DFT results

Within r2SCAN-D4//ωB97X-D3(BJ), the gas-phase dissociative electron attachment e⁻ + Ge(OEt)4 → Ge(OEt)3 + OEt⁻ (remark: not checked against measurements) is found to have a thermodynamic threshold (T = 0 K) of 2.07 eV.
Within DFT (r2SCAN), an O atom (bonded to 3 In; to 4 In without the defect; 2.37 Å from the defect) at an O vacancy holding two H (charge +2; as one H on metal and a hydroxyl; the missing O was bonded to 3 In and 1 Ga; nearest metals Ga at 1.9 Å, In at 2.3 Å, In at 2.4 Å, In at 2.6 Å and In at 3.5 Å) in amorphous InGaZnO4 with a low mass density of 5.53 g cm⁻³ (remark: such values missed their lab check; a learned potential made the glass; includes a lasting rearrangement of the glass; the sign means little, as η is near 1) is found to have a ¹⁷O quadrupolar coupling constant C_Q of 4.74 MHz and an EFG asymmetry parameter η of 0.97.
B4 V3 in #71 (r²SCAN geometry, a < b < c setting) was studied in DFT (r2SCAN), where its a-axis ρ₀λ figure of merit in the constant-mean-free-path approximation equals 8.03 ×10⁻¹⁶ Ω m², its ρ₀λ product along b (constant mean free path approximation) equals 10.0 ×10⁻¹⁶ Ω m², its (ρ₀λ)_c, constant mean free path equals 10.4 ×10⁻¹⁶ Ω m² and its constant-mean-free-path ρλ (harmonic mean over the three principal axes) equals 9.36 ×10⁻¹⁶ Ω m².
Within DFT (r2SCAN), the asymmetric 52.2° Σ75 (3 -4 0)/(2 -11 10) grain boundary of CsCl-type NiAl with interstitial oxygen (site ranked 3 of 141 by stability with a machine-learned interatomic potential (1 = most stable), 0.81 solute atoms/nm²) (remark: not checked against measurements; may depend on the cell's size) is found to have a segregation energy (segregated site minus most favorable site in bulk NiAl) of -2.01 eV.
CH3O* → CH3* + O* on Ir(111) was studied in r2SCAN+rVV10//rev-vdW-DF2 (remark: the same calculation in rev-vdW-DF2 missed its lab check), where its transition-state energy relative to the adsorbed reactant equals 1.48 eV.
A Si atom (in C6H15O3Si; bonded to 3 O, and to O of the surface) of the adsorbed product of the step O-H* + Si(OEt)4 → O-Si(OEt)3* + EtOH on α-cristobalite SiO2(101) with 4.9 Q³ silanols/nm² (θ = 0.61 nm⁻²) was studied in PBEsol ΔSCF on r2SCAN+rVV10 geometries (remark: its lab check passed, but had no case like this; the product may have lower forms), where its EB(Si 2p3/2) (adsorbate-free surface E_vac = 0, calibrated to one experimental line) equals 108.08 eV and its silicon 2p3/2 core-electron binding energy shift (ΔCEBE) from the same level in the substrate equals -0.32 eV.
dissociative electron attachment to gas-phase MoCl2Br yielding Cl⁻ and MoClBr was studied in CCSD(T)//ωB97X-D3(BJ) (remark: not checked against measurements), where its thermodynamic threshold (T = 0 K) equals 0.39 eV.
Within DLPNO-CCSD(T)/CBS//B3LYP-D4 plus ωB97M-V/SMD solvation with no outer waters and a literature proton hydration energy, the aqueous equilibrium [Al(C3H2O4)(H2O)4]⁺ ⇌ [Al(C3H2O4)(OH)(H2O)3] + H⁺ (ligand, in any protonation state: malonate) (remark: the same calculation in ωB97M-V/SMD missed its lab check; the method's mean absolute error on like measurements is 4.4 log units) is found to have a pKa value at 25 °C of 3.4.
Within transition-state theory on rev-vdW-DF2//r2SCAN+rVV10, the reaction WF6 → WF5* + F* on bare Ru(0001) (1.01 nm² cell, gas at 10 Pa) (remark: this method missed its lab check on sticking probabilities; a higher saddle may lie on the way; the product can fall back, so it assumes a further step that takes 1 s) is found to have a base-10 logarithm of the per-site net rate in s⁻¹ at 150 °C, assuming no competing reactions of -2.6, a base-10 logarithm of the per-site net rate in s⁻¹ at 250 °C, assuming no competing reactions of -4.5, a base-10 logarithm of the per-site net rate in s⁻¹ at 350 °C, assuming no competing reactions of -5.8 and a base-10 logarithm of the per-site net rate in s⁻¹ at 450 °C, assuming no competing reactions of -6.7.
Within ωB97M-V//ωB97X-D3(BJ), the gas-phase dissociative electron attachment e⁻ + MoCl5(NMe3) → MoCl4(NMe3)⁻ + Cl (remark: not checked against measurements; far from the other functionals) is found to have a thermodynamic threshold (T = 0 K) of -1.32 eV.
The reaction O-H* + Si(nPr)(OMe)3 → O-Si(nPr)(OMe)2* + MeOH (Si(nPr)(OMe)3 = trimethoxy(propyl)silane) on hydroxylated m-ZrO2(-111), bridging OH coverage 4.5 nm⁻² (1.33 nm² periodic slab model) was studied in rev-vdW-DF2//r2SCAN+rVV10 (remark: r2SCAN+rVV10 missed its lab check on barriers), where its TS energy relative to separated reactants equals -1.41 eV.
Ti3Ni4 in R-3 (r2SCAN structure) was studied in PBEsol + Boltzmann transport with a constant relaxation time (remark: the same calculation in r2SCAN missed its lab check on Hall coefficients for a constant mean free path), where its normal Hall coefficient at 295 K (low field along a, negative for n-type conduction) equals 2.36 ×10⁻¹⁰ m³/C, its ordinary weak-field Hall coefficient at 295 K with the field along the c axis (negative for electron-like carriers) equals 1.65 ×10⁻¹⁰ m³/C and its direction-averaged initial slope dρ_H/dB of the ordinary Hall resistivity at 295 K (negative if electron-like) equals 2.13 ×10⁻¹⁰ m³/C.